DFT results

Calculations on the reaction [C5H7O2]* + Hf(OtBu)4 → OtBu* + [C5H7O2]Hf(OtBu)3 (Hf(OtBu)4 = tetrakis(tert-butoxo)hafnium) at a full inhibitor layer of acetylacetone (enol) (bound by Hacac + NH2* → C5H7O2* + NH3; 3.4 per nm²), less one molecule per cell, on a-Si3N4 with 4.3 NH2/nm² and 4.3 NH/nm² (1.16 nm² periodic slab, gas held at 10 Pa) with transition-state theory on optB88-vdW//r²SCAN+rVV10 (remark: not checked against measurements; crowded by its periodic images; from a constrained structure, not a true saddle; its edge-sharing tetrahedra may be unusually reactive; one patch of a glass that a learned potential made; the final products' energy is unknown; the slab has a lower form; with estimated vibrations) yield a log10 of the net turnover frequency in s⁻¹ at 150 °C, neglecting competing reactions of -44.6, a log10 of the net turnover frequency in s⁻¹ at 250 °C, neglecting competing reactions of -36.8 and a log10 of the net turnover frequency in s⁻¹ at 350 °C, neglecting competing reactions of -32.0.
Calculations on the reaction H2 → H* + H* (on the surface's metal atoms) on W(110), with half a layer of O in threefold hollows (2×1) (1.13 nm² cell, gas at 10 Pa) with transition-state theory on r²SCAN+rVV10 (remark: this method missed its lab check on barriers; assumes that the H is carried off) yield a log10 of the net turnover frequency in s⁻¹ at 150 °C, neglecting competing reactions of 3.2, a log10 of the net turnover frequency in s⁻¹ at 250 °C, neglecting competing reactions of 3.3, a log10 of the net turnover frequency in s⁻¹ at 350 °C, neglecting competing reactions of 3.4 and a log10 of the net turnover frequency in s⁻¹ at 450 °C, neglecting competing reactions of 3.5.
With transition-state theory on optB88-vdW//r²SCAN+rVV10, we obtain for the reaction O-H* + MoCp2H2 → O-MoH2(C5H5)* + CpH (MoCp2H2 = bis(cyclopentadienyl)dihydridomolybdenum) at a full inhibitor layer of aniline (bound by aniline + OH* → C6H6N* + H2O; 4.5 per nm²) on amorphous Al2O3 with 7.2 OH per nm² (1.11 nm² cell, gas at 10 Pa) (remark: not checked against measurements; from a constrained structure, not a true saddle; one patch of a glass that a learned potential made; the final products' energy is unknown; the slab has a lower form; with estimated vibrations) a log10 of the net turnover frequency in s⁻¹ at 150 °C, neglecting competing reactions of -86.8, a log10 of the net turnover frequency in s⁻¹ at 250 °C, neglecting competing reactions of -70.4 and a log10 of the net turnover frequency in s⁻¹ at 350 °C, neglecting competing reactions of -59.2.
Calculations on the reaction O-H* + MoCl5 → O-MoCl4* + HCl at a full inhibitor layer of trimethoxy(phenyl)silane (bound by SiPh(OMe)3 + H* → SiC8H11O2* + CH4O; 2.1 per nm²) on OH-terminated amorphous SiO2 (4.1 OH nm⁻²) (1.45 nm² periodic slab, gas held at 10 Pa) with transition-state theory on HSE06-D3(BJ)//r²SCAN+rVV10 (remark: not checked against measurements; an unconfirmed saddle; one patch of a glass that a learned potential made; the slab has a lower form; with estimated vibrations) yield a log10 of the net turnover frequency in s⁻¹ at 250 °C, neglecting competing reactions of -2.6, a log10 of the net turnover frequency in s⁻¹ at 400 °C, neglecting competing reactions of -2.2 and a log10 of the net turnover frequency in s⁻¹ at 550 °C, neglecting competing reactions of -2.0.
With transition-state theory on optB88-vdW//r²SCAN+rVV10, we obtain for the reaction HfCl4 → HfCl3* + Cl* at a full inhibitor layer of butanoic acid (bound by nPrCOOH → C4H7O2* + ½ H2; 6.3 per nm²), less one molecule per cell, on clean ruthenium (0001) surface (1.57 nm² periodic slab, gas held at 10 Pa) (remark: not checked against measurements; from a constrained structure, not a true saddle; includes a rearrangement of the surface; the inhibitors move aside, over an unknown barrier; the top may be a constrained point on the way into the layer; with estimated vibrations) a log10 of the net turnover frequency in s⁻¹ at 150 °C, neglecting competing reactions of -6.5, a log10 of the net turnover frequency in s⁻¹ at 250 °C, neglecting competing reactions of -5.4 and a log10 of the net turnover frequency in s⁻¹ at 350 °C, neglecting competing reactions of -4.6.
Calculations on the reaction O-H* + hexyne → O-(hexyne·H)* (hexyne = 3-hexyne) on amorphous HfO2 with 6.7 OH per nm² (1.19 nm² cell, gas at 10 Pa) with transition-state theory on r²SCAN+rVV10 (remark: this method missed its lab check on sticking probabilities; a lower path may exist; one patch of a glass that a learned potential made) yield a log10 of the net turnover frequency in s⁻¹ at 150 °C, neglecting competing reactions of -11.7, a log10 of the net turnover frequency in s⁻¹ at 250 °C, neglecting competing reactions of -9.9, a log10 of the net turnover frequency in s⁻¹ at 350 °C, neglecting competing reactions of -8.6 and a log10 of the net turnover frequency in s⁻¹ at 450 °C, neglecting competing reactions of -7.7.
Calculations on the reaction Hf(NMe2)4 → C8H23HfN4* + H* (by C-H scission; Hf(NMe2)4 = tetrakis(dimethylamido)hafnium) at a full inhibitor layer of thiophene (bound by thiophene → C4H3S* + ½ H2; 4.7 per nm²), less one molecule per cell, on clean copper (111) surface (1.48 nm² periodic slab, gas held at 10 Pa) with transition-state theory on r²SCAN+rVV10 (remark: not checked against measurements; a product has no bond to the surface, and might desorb; assumes that the H is carried off; with estimated vibrations) yield a log10 of the net turnover frequency in s⁻¹ at 150 °C, neglecting competing reactions of -10.8, a log10 of the net turnover frequency in s⁻¹ at 250 °C, neglecting competing reactions of -9.8 and a log10 of the net turnover frequency in s⁻¹ at 350 °C, neglecting competing reactions of -9.0.
Calculations on the reaction MoO2(acac)2 → C10H13MoO6* + H* (by C-H scission; MoO2(acac)2 = bis(acetylacetonato)dioxomolybdenum) at a full inhibitor layer of bis(dimethylamino)dimethylsilane (bound by SiMe2(NMe2)2 → SiC6H17N2* + ½ H2; 2.0 per nm²) on clean molybdenum (110) surface (1.54 nm² periodic slab, gas held at 10 Pa) with transition-state theory on rev-vdW-DF2//r²SCAN+rVV10 (remark: not checked against measurements; a product has no bond to the surface, and might desorb; assumes that the H is carried off; the adsorbed precursor is ionized, so this holds only at about one per cell; the inhibitors move aside, over an unknown barrier; with estimated vibrations) yield a log10 of the net turnover frequency in s⁻¹ at 150 °C, neglecting competing reactions of -3.3, a log10 of the net turnover frequency in s⁻¹ at 250 °C, neglecting competing reactions of -3.7 and a log10 of the net turnover frequency in s⁻¹ at 350 °C, neglecting competing reactions of -3.9.
Calculations on the reaction Ru(dmbd)(CO)3 → Ru(dmbd)(CO)2* + CO* (Ru(dmbd)(CO)3 = tricarbonyl(2,3-dimethylbutadiene)ruthenium) at a full inhibitor layer of trimethoxy(propyl)silane (bound by Si(nPr)(OMe)3 → SiC5H13O2* + CH3O*; 1.7 per nm²) on clean (100) surface of TiN (1.78 nm² periodic slab, gas held at 10 Pa) with transition-state theory on rev-vdW-DF2//r²SCAN+rVV10 (remark: not checked against measurements; an unconfirmed saddle; its electronic state is in doubt; the product can fall back, so it assumes a further step that takes 1 s; with estimated vibrations) yield a log10 of the net turnover frequency in s⁻¹ at 150 °C, neglecting competing reactions of -21.5, a log10 of the net turnover frequency in s⁻¹ at 250 °C, neglecting competing reactions of -20.5 and a log10 of the net turnover frequency in s⁻¹ at 350 °C, neglecting competing reactions of -19.8.